Calculated properties

- amorphous SiO2 with 4.1 F per nm², etch step (*O)SiF3 + CHF3(g) → *OCHF2 + SiF4(g) (CHF3 breaking the last Si-O back bond; once the site has reacted with 2 HF), at the Si that starts bonded to F at 1.56, F at 1.57, F at 1.57 and O at 1.60 Å, whose 1.60 Å bond breaks, 1.45 nm² cell: rev-vdW-DF2//r2SCAN+rVV10 (remark: r2SCAN+rVV10 missed its lab check on barriers; a lower path may exist; one patch of a glass that a learned potential made; one site of one small amorphous model; the surface is metastable, as it has a lower form) activation barrier (from the adsorbed state) 2.95 eV, transition-state energy (relative to the separated reactants) 2.68 eV, reverse barrier (from the adsorbed products) 2.92 eV, overall barrier (largest rise from any state to a later one, desorption included) 2.95 eV
- otherwise clean Si(001)-2×1, reaction SnCl3* → SnCl2* + Cl* (decomposition of an adsorbed fragment; the group's Cl moves to a surface Si atom that is three or more bonds from its site, and its Sn atom bonds to a surface Si atom that is three or more bonds from its site) at neighbouring atoms of two dimers in one row (Si-SnCl3 and Si-Cl), 2.36 nm² cell: r2SCAN+rVV10 (remark: this method missed its lab check on barriers; a state with two lone dangling bonds may have a lower, spin-polarized form; the surface rearranged as it relaxed) activation barrier 0.58 eV, reverse barrier 0.68 eV
- β-Si₃N₄(0001) functionalized with 6.0 NH₂ and 6.0 NH per square nanometer, reaction Ga-N-H* + TaCl5 → Ga-N-TaCl4* + HCl (next cycle's ligand exchange; following N-H* + GaMe3 → N-GaMe2* + CH4 and then N-GaMe2* + NH3 → N-GaMe(NH2)* + CH4 and then N-GaMe(NH2)* + NH3 → N-Ga(NH2)2* + CH4; the grafted Ga is bonded to one N and one NH2 of the surface), 1.50 nm² cell: rev-vdW-DF2//r2SCAN+rVV10 (remark: r2SCAN+rVV10 missed its lab check on barriers) activation barrier (from an intermediate) 0.71 eV, transition-state energy (relative to the separated reactants) -1.40 eV, reverse barrier (from an intermediate) 0.45 eV, overall barrier (largest rise from any state to a later one, desorption included) 1.05 eV
- slab of Ge(111) whose top-layer atoms are each capped with one H, etch step (*Ge)SiHCl2 + HF(g) → *GeH + SiHCl2F(g) (HF breaking the last Si-Ge back bond), 1.25 nm² cell: r2SCAN+rVV10 (remark: this method missed its lab check on barriers) activation barrier (from the adsorbed state) 1.47 eV, transition-state energy (relative to the separated reactants) 1.24 eV, reverse barrier (from the adsorbed products) 2.44 eV